Simulation summary

| Crystal | Space group | System | Method | Remark | Result |
|---|---|---|---|---|---|
| orthorhombic CrNb2CN2 | Immm | biaxially strained by +3% in the (010) plane, cell otherwise fixed | PBEsol | - | calculated band gap 0.00 eV |
| trigonal KMgSbCl6 | P312 | - | r2SCAN+D3(BJ)-ATM | - | mean electron mass 1.38 m_e |
| trigonal cadmium mercury zinc telluride CdHg2ZnTe4 | P3m1 | - | PBEsol | - | volume 32.8 Å³/atom |
| tetragonal calcium tin selenide Ca3SnSe4 | P4/mmm | pressurized to 0.5 GPa | HSE06 | - | calculated band gap 0.70 eV |
| tetragonal Th4N4BrCl3 | I4mm | - | PBEsol | - | mean electron mass 0.64 m_e |
| Cs2TaSI5 | I4mm | - | PBEsol | - | volume 39.8 Å³/atom |
| orthorhombic intermetallic CuAgSn8 | C222 | - | r2SCAN | - | volume 24.9 Å³/atom |
| trigonal gallium aluminum nitride GaAl2N3 | P3m1 | - | PBEsol | - | volume 10.8 Å³/atom |
| NiAgCu3 | R3m | - | PBEsol | - | lowest optical phonon at the zone centre (negative if imaginary) 61.26 cm⁻¹ |
| tetragonal lead tin selenide Pb6SnSe7 | I4/mmm | - | SevenNet-0 (machine-learned potential) | - | energy of formation -0.55 eV/atom |
| trigonal ScHfSbO6 | P312 | - | HSE06 | - | calculated band gap 4.84 eV |
| monoclinic rubidium cadmium tin telluride Rb2Cd2SnTe4 | C2/m | lattice parameters set to Cs2Cd2SnTe4 values | PBEsol | without LO-TO splitting | top optical phonon 157 cm-1 |
| monoclinic Ga4SeS3Te2 | Cm | - | PBEsol | - | hole mass (harmonic mean over directions) 0.507 m_e; highest zone-centre vibration of the computed cell 363.4 cm⁻¹; energy of mixing from Ga2Se2Te and Ga2S2Te in the I41md structure 0.220 meV/atom |
| rhombohedral magnesium mercury zinc telluride Mg2HgZn2Te5 | R3m | - | HSE06 | - | volume 32.2 Å³/atom |
| monoclinic Pb2SeS3 | Pm | - | PET-OMat-S (machine-learned potential) | doubtful: the cell and its end members may not have kept one structure | energy of mixing from PbSe2 and PbS2 in the Pnnm structure 5.869 meV/atom |
| MgTlF3 | Pm-3m | at 2 GPa | PET-OMat-S (machine-learned potential) | - | volume 13.9 Å³/atom |